Relaxed structures from a DFT study of SiH2Cl adsorbed on Si-terminated Mo3Si(110) precovered with 17.7 F per nm²

They can include metastable forms and reference structures, such as a clean host or a free molecule. Learned potentials proposed many of the starting structures, and made any amorphous part.

A slab (ClF24H2Mo48Si25), relaxed in rev-vdW-DF2 with the first 32 atoms held:
100
Lattice="11.9807 0 0 -3.9936 11.2955 0 0 0 25" pbc="T T F"
Si 5.99 0 6
Si 9.984 1.412 6
Si 1.997 2.824 6
Si 5.99 4.236 6
Si -1.997 5.648 6
Si 1.997 7.06 6
Si 5.99 8.472 6
Si -1.997 9.884 6
Mo 0.499 0.706 6.865
Mo 3.494 0.706 6.865
Mo -0.499 3.53 6.865
Mo 8.486 3.53 6.865
Mo 4.493 6.354 6.865
Mo 7.488 6.354 6.865
Mo 0.499 9.178 6.865
Mo 3.494 9.178 6.865
Mo 7.987 0.706 7.729
Mo 5.99 2.118 7.729
Mo 3.994 3.53 7.729
Mo 1.997 4.942 7.729
Mo 0 6.354 7.729
Mo -1.997 7.766 7.729
Mo 7.987 9.178 7.729
Mo 5.99 10.589 7.729
Mo 1.498 2.118 8.594
Mo 10.483 2.118 8.594
Mo 6.489 4.942 8.594
Mo 9.485 4.942 8.594
Mo 2.496 7.766 8.594
Mo 5.491 7.766 8.594
Mo -1.498 10.589 8.594
Mo 1.498 10.589 8.594
Si 4.018 1.412 9.407
Si -0.003 4.262 9.397
Si 3.987 5.625 9.386
Si 7.997 7.072 9.416
Si -0.019 8.46 9.408
Si 4.026 9.908 9.449
Si 7.961 11.264 9.444
Si 7.989 2.826 9.458
Mo 9.446 0.672 10.433
Mo 6.551 0.764 10.391
Mo 5.464 3.444 10.393
Mo 2.55 3.586 10.377
Mo 1.442 6.287 10.37
Mo -1.461 6.432 10.377
Mo -2.54 9.14 10.382
Mo 6.494 9.22 10.424
Mo 2 0.762 11.048
Mo 0.052 2.141 11.011
Mo 5.93 6.392 11.007
Mo 1.988 9.153 11.03
Mo 9.968 3.587 11.115
Mo 3.908 7.722 11.065
Mo -0.02 10.57 11.11
Mo 7.908 4.981 11.176
Mo 0.409 4.744 11.949
Mo 3.696 5.089 11.936
Mo 4.374 1.931 11.964
Mo 8.386 7.637 11.956
Mo -0.317 7.917 11.982
Mo 7.71 2.204 12.059
Mo 4.286 10.544 12.126
Mo 7.576 10.609 12.058
Si 1.899 10.947 12.91
Si 10.479 2.312 13.145
Si 9.831 5.231 13.102
Si 1.758 2.288 13.177
Si 6.69 4.71 13.449
Si 2.653 7.395 13.377
Si -1.122 10.393 13.36
F -2.201 6.905 13.518
F 10.898 0.76 13.597
F 5.012 4.446 13.568
F 0.991 7.239 13.624
F 5.432 1.172 13.661
H 8.794 1.891 13.708
F 1.39 3.864 13.691
F -2.759 10.29 13.653
F 3.345 2.551 13.781
F -0.568 5.291 13.79
F 2.932 5.778 13.847
F 5.396 7.061 13.774
F 6.989 3.135 13.949
F 4.782 9.241 13.934
F 7.626 7.671 14.034
F -0.819 8.867 13.973
F 6.952 9.798 14.03
F 1.651 10.151 14.317
Si 8.174 0.485 14.423
Si 6.146 8.382 14.391
F 1.198 1.561 14.489
F 9.134 4.744 14.473
F 10.815 2.898 14.599
F -0.72 11.258 14.641
F 2.958 7.969 14.838
F 6.805 5.375 14.899
H 7.043 1.061 15.184
Cl 9.438 0.164 16.026
F 6.071 8.298 15.954

A slab (ClF24H2Mo48Si25), relaxed in rev-vdW-DF2 with the first 32 atoms held:
100
Lattice="11.9807 0 0 -3.9936 11.2955 0 0 0 25" pbc="T T F"
Si 5.99 0 6
Si 9.984 1.412 6
Si 1.997 2.824 6
Si 5.99 4.236 6
Si -1.997 5.648 6
Si 1.997 7.06 6
Si 5.99 8.472 6
Si -1.997 9.884 6
Mo 0.499 0.706 6.865
Mo 3.494 0.706 6.865
Mo -0.499 3.53 6.865
Mo 8.486 3.53 6.865
Mo 4.493 6.354 6.865
Mo 7.488 6.354 6.865
Mo 0.499 9.178 6.865
Mo 3.494 9.178 6.865
Mo 7.987 0.706 7.729
Mo 5.99 2.118 7.729
Mo 3.994 3.53 7.729
Mo 1.997 4.942 7.729
Mo 0 6.354 7.729
Mo -1.997 7.766 7.729
Mo 7.987 9.178 7.729
Mo 5.99 10.589 7.729
Mo 1.498 2.118 8.594
Mo 10.483 2.118 8.594
Mo 6.489 4.942 8.594
Mo 9.485 4.942 8.594
Mo 2.496 7.766 8.594
Mo 5.491 7.766 8.594
Mo -1.498 10.589 8.594
Mo 1.498 10.589 8.594
Si 4.009 1.425 9.416
Si 7.976 2.841 9.43
Si 0.009 4.221 9.422
Si 3.984 5.639 9.425
Si 8.002 7.07 9.409
Si -0.007 8.469 9.428
Si 4.005 9.887 9.413
Si 7.969 11.285 9.424
Mo 9.43 0.641 10.38
Mo 6.518 0.78 10.374
Mo 5.451 3.487 10.391
Mo 2.521 3.597 10.383
Mo 1.468 6.313 10.366
Mo -1.453 6.422 10.361
Mo -2.531 9.135 10.374
Mo 6.52 9.224 10.374
Mo 1.988 0.744 11.036
Mo 9.969 3.542 11.007
Mo 5.99 6.361 11.05
Mo 1.996 9.218 11.038
Mo -0.036 2.062 11.203
Mo 8.006 5.003 11.21
Mo 3.978 7.755 11.176
Mo -0.021 10.595 11.16
Mo 0.339 4.87 11.924
Mo 4.298 1.997 11.964
Mo 7.666 2.223 11.965
Mo 3.664 5.054 11.988
Mo 8.321 7.668 11.962
Mo -0.342 7.858 11.98
Mo 4.294 10.46 11.96
Mo 7.653 10.65 11.985
Si 1.54 2.551 13.142
Si 1.595 11.002 13.125
F 10.168 3.822 13.209
Si 5.517 8.178 13.153
Si 6.631 4.647 13.289
Si 2.682 7.47 13.347
Si -1.274 10.327 13.354
Si 10.754 1.72 13.523
F -0.938 5.988 13.493
F 7.109 8.697 13.549
F 7.189 0.171 13.59
F 9.08 1.658 13.621
F 3.143 2.968 13.602
Si 9.375 5.454 13.64
F 5.005 4.493 13.681
F 1.038 7.348 13.656
F -2.919 10.187 13.653
F 5.085 1.221 13.817
F 1.001 4.044 13.844
F 4.99 9.673 13.848
F 10.923 0.097 13.941
F 6.956 3.07 13.865
F 2.921 5.868 13.882
F 8.982 7.162 13.914
F -0.994 8.753 13.9
F 1.339 1.629 14.447
F 1.382 10.106 14.44
F 5.371 7.275 14.47
F 6.984 5.405 14.678
F 3.027 8.208 14.719
F -0.937 11.114 14.699
F 10.996 2.332 14.983
Si 9.485 5.04 15.998
H -1.05 4.879 16.321
Cl 8.475 3.375 16.663
H 8.908 6.245 16.65

A slab (ClF24H2Mo48Si25), relaxed in rev-vdW-DF2 with the first 32 atoms held:
100
Lattice="11.9807 0 0 -3.9936 11.2955 0 0 0 25" pbc="T T F"
Si 5.99 0 6
Si 9.984 1.412 6
Si 1.997 2.824 6
Si 5.99 4.236 6
Si -1.997 5.648 6
Si 1.997 7.06 6
Si 5.99 8.472 6
Si -1.997 9.884 6
Mo 0.499 0.706 6.865
Mo 3.494 0.706 6.865
Mo -0.499 3.53 6.865
Mo 8.486 3.53 6.865
Mo 4.493 6.354 6.865
Mo 7.488 6.354 6.865
Mo 0.499 9.178 6.865
Mo 3.494 9.178 6.865
Mo 7.987 0.706 7.729
Mo 5.99 2.118 7.729
Mo 3.994 3.53 7.729
Mo 1.997 4.942 7.729
Mo 0 6.354 7.729
Mo -1.997 7.766 7.729
Mo 7.987 9.178 7.729
Mo 5.99 10.589 7.729
Mo 1.498 2.118 8.594
Mo 10.483 2.118 8.594
Mo 6.489 4.942 8.594
Mo 9.485 4.942 8.594
Mo 2.496 7.766 8.594
Mo 5.491 7.766 8.594
Mo -1.498 10.589 8.594
Mo 1.498 10.589 8.594
Si 4.008 1.423 9.409
Si 7.993 2.789 9.409
Si 0.023 4.224 9.407
Si 3.996 5.621 9.424
Si 7.982 7.088 9.419
Si -0.007 8.484 9.418
Si 3.977 9.911 9.42
Si 7.977 11.282 9.413
Mo 1.457 6.301 10.342
Mo -1.463 6.418 10.334
Mo 9.449 0.647 10.4
Mo 6.52 0.756 10.411
Mo 5.413 3.46 10.394
Mo 2.509 3.603 10.411
Mo -2.509 9.119 10.402
Mo 6.565 9.242 10.389
Mo 1.998 0.724 11.018
Mo 7.987 4.91 10.979
Mo 4.008 7.782 10.993
Mo -0.023 2.101 11.14
Mo 10.026 3.638 11.107
Mo -0.011 10.587 11.139
Mo 5.998 6.348 11.182
Mo 1.954 9.073 11.198
Mo 7.626 2.342 11.935
Mo 4.378 10.376 11.943
Mo 4.33 1.95 11.974
Mo 0.345 4.863 11.982
Mo 3.534 5.19 11.984
Mo 8.457 7.528 11.965
Mo -0.373 7.823 11.989
Mo 7.652 10.741 11.978
Si 1.683 10.976 13.109
Si 10.514 1.809 13.218
Si 1.569 2.413 13.164
Si 5.872 7.9 13.225
Si 6.169 4.895 13.298
Si -1.398 10.302 13.262
F 0.02 6.348 13.422
F 8.874 1.683 13.637
F 6.546 3.275 13.625
F 9.363 6.427 13.642
F 5.541 9.526 13.61
F -3.054 10.144 13.646
F 3.191 2.617 13.69
F 2.694 6.395 13.666
Si 2.126 8.001 13.734
F 3.295 11.17 13.673
F 5.273 1.197 13.792
F 1.244 3.987 13.792
F 7.451 8.079 13.848
F 10.838 0.286 13.877
F 4.59 4.698 13.876
Si 10.087 4.879 13.875
F -1.135 8.725 13.859
F 8.78 4.087 14.377
F 1.154 1.594 14.479
F 5.214 7.285 14.543
F 3.324 8.729 14.5
F 1.245 10.178 14.455
F 10.884 2.648 14.565
F 6.838 5.481 14.623
F -1.041 11.128 14.581
F 1.142 7.758 14.979
H 0.607 5.069 16.028
Si -0.84 5.384 15.972
H -1.132 6.819 16.231
Cl 10.145 4.25 17.376

A slab (ClF24H2Mo48Si25), relaxed in rev-vdW-DF2 with the first 32 atoms held:
100
Lattice="11.9807 0 0 -3.9936 11.2955 0 0 0 25" pbc="T T F"
Si 5.99 0 6
Si 9.984 1.412 6
Si 1.997 2.824 6
Si 5.99 4.236 6
Si -1.997 5.648 6
Si 1.997 7.06 6
Si 5.99 8.472 6
Si -1.997 9.884 6
Mo 0.499 0.706 6.865
Mo 3.494 0.706 6.865
Mo -0.499 3.53 6.865
Mo 8.486 3.53 6.865
Mo 4.493 6.354 6.865
Mo 7.488 6.354 6.865
Mo 0.499 9.178 6.865
Mo 3.494 9.178 6.865
Mo 7.987 0.706 7.729
Mo 5.99 2.118 7.729
Mo 3.994 3.53 7.729
Mo 1.997 4.942 7.729
Mo 0 6.354 7.729
Mo -1.997 7.766 7.729
Mo 7.987 9.178 7.729
Mo 5.99 10.589 7.729
Mo 1.498 2.118 8.594
Mo 10.483 2.118 8.594
Mo 6.489 4.942 8.594
Mo 9.485 4.942 8.594
Mo 2.496 7.766 8.594
Mo 5.491 7.766 8.594
Mo -1.498 10.589 8.594
Mo 1.498 10.589 8.594
Si 4.008 1.423 9.409
Si 7.994 2.789 9.409
Si 0.023 4.225 9.408
Si 3.995 5.621 9.423
Si 7.981 7.088 9.418
Si -0.007 8.485 9.418
Si 3.977 9.911 9.42
Si 7.977 11.282 9.413
Mo 1.458 6.301 10.342
Mo -1.463 6.419 10.333
Mo 9.449 0.646 10.401
Mo 6.52 0.755 10.41
Mo 5.414 3.46 10.392
Mo 2.51 3.602 10.411
Mo -2.51 9.118 10.401
Mo 6.565 9.242 10.39
Mo 1.998 0.72 11.017
Mo 7.989 4.912 10.979
Mo 4.01 7.783 10.995
Mo -0.02 2.103 11.142
Mo 10.027 3.639 11.11
Mo -0.009 10.588 11.14
Mo 5.997 6.342 11.178
Mo 1.954 9.072 11.198
Mo 7.623 2.34 11.934
Mo 4.375 10.375 11.945
Mo 4.331 1.952 11.973
Mo 0.345 4.864 11.982
Mo 3.533 5.19 11.983
Mo 8.453 7.529 11.964
Mo -0.374 7.823 11.989
Mo 7.653 10.742 11.978
Si 1.671 10.976 13.115
Si 10.505 1.81 13.214
Si 1.558 2.415 13.169
Si 5.862 7.914 13.211
Si 6.162 4.904 13.305
Si -1.405 10.303 13.259
F 0.011 6.346 13.421
F 8.867 1.68 13.638
F 6.537 3.281 13.618
F 9.351 6.425 13.641
F 5.532 9.535 13.619
F -3.061 10.144 13.649
F 3.182 2.618 13.685
F 2.688 6.395 13.665
Si 2.124 8.001 13.736
F 3.285 11.169 13.671
F 5.266 1.2 13.795
F 1.237 3.991 13.795
F 7.44 8.083 13.841
F 10.836 0.29 13.874
F 4.581 4.701 13.88
Si 10.077 4.875 13.87
F -1.141 8.726 13.856
F 8.768 4.085 14.374
F 1.149 1.598 14.486
F 5.205 7.285 14.524
F 3.316 8.73 14.509
F 1.238 10.18 14.462
F 10.875 2.649 14.562
F 6.829 5.482 14.633
F -1.048 11.131 14.576
F 1.133 7.757 14.976
H 0.597 5.075 16.026
Si -0.85 5.384 15.966
H -1.146 6.82 16.221
Cl 10.14 4.247 17.372

A slab (F24Mo48Si24), relaxed in rev-vdW-DF2 with the first 32 atoms held:
96
Lattice="11.9807 0 0 -3.9936 11.2955 0 0 0 25" pbc="T T F"
Si 5.99 0 6
Si 9.984 1.412 6
Si 1.997 2.824 6
Si 5.99 4.236 6
Si -1.997 5.648 6
Si 1.997 7.06 6
Si 5.99 8.472 6
Si -1.997 9.884 6
Mo 0.499 0.706 6.865
Mo 3.494 0.706 6.865
Mo -0.499 3.53 6.865
Mo 8.486 3.53 6.865
Mo 4.493 6.354 6.865
Mo 7.488 6.354 6.865
Mo 0.499 9.178 6.865
Mo 3.494 9.178 6.865
Mo 7.987 0.706 7.729
Mo 5.99 2.118 7.729
Mo 3.994 3.53 7.729
Mo 1.997 4.942 7.729
Mo 0 6.354 7.729
Mo -1.997 7.766 7.729
Mo 7.987 9.178 7.729
Mo 5.99 10.589 7.729
Mo 1.498 2.118 8.594
Mo 10.483 2.118 8.594
Mo 6.489 4.942 8.594
Mo 9.485 4.942 8.594
Mo 2.496 7.766 8.594
Mo 5.491 7.766 8.594
Mo -1.498 10.589 8.594
Mo 1.498 10.589 8.594
Si 4.01 1.426 9.418
Si 7.98 2.805 9.418
Si 0.016 4.249 9.418
Si 3.987 5.628 9.418
Si 8.003 7.073 9.418
Si -0.007 8.452 9.418
Si 4.01 9.897 9.418
Si 7.98 11.276 9.418
Mo 9.43 0.657 10.393
Mo 6.518 0.774 10.392
Mo 5.437 3.481 10.393
Mo 2.524 3.598 10.393
Mo 1.443 6.305 10.393
Mo -1.469 6.422 10.393
Mo -2.55 9.129 10.393
Mo 6.518 9.246 10.393
Mo 2.003 0.752 11.082
Mo -0.041 2.098 11.081
Mo 9.99 3.576 11.081
Mo 7.946 4.922 11.081
Mo 5.996 6.4 11.082
Mo 3.953 7.745 11.08
Mo 2.003 9.224 11.082
Mo -0.041 10.569 11.08
Mo 4.379 1.937 11.98
Mo 7.62 2.287 11.979
Mo 0.385 4.761 11.98
Mo 3.626 5.111 11.979
Mo 8.373 7.585 11.98
Mo -0.367 7.935 11.979
Mo 4.379 10.409 11.98
Mo 7.62 10.759 11.979
Si 10.479 1.841 13.221
Si 1.756 2.207 13.224
Si 6.486 4.665 13.221
Si 9.743 5.031 13.224
Si 2.492 7.489 13.22
Si 5.75 7.854 13.225
Si -1.502 10.314 13.221
Si 1.756 10.679 13.224
F 5.375 0.98 13.685
F 8.849 1.663 13.685
F 1.381 3.804 13.685
F 4.856 4.486 13.685
F 9.369 6.628 13.685
F 0.862 7.31 13.685
F 5.375 9.451 13.684
F -3.132 10.134 13.685
F 10.774 0.266 13.828
F 3.339 2.455 13.83
F 6.78 3.09 13.828
F -0.654 5.279 13.831
F 2.787 5.914 13.828
F 7.333 8.102 13.831
F -1.207 8.738 13.828
F 3.339 10.927 13.831
F 1.168 1.505 14.533
F 10.948 2.628 14.529
F 9.155 4.328 14.533
F 6.954 5.452 14.53
F 5.162 7.152 14.534
F 2.961 8.276 14.529
F 1.168 9.976 14.533
F -1.032 11.1 14.529
